Calculated properties

DFT-r2SCAN gives tetragonal PrRuGe in P4/nmm, No. 129 a volume of 21.6 Å³ per atom.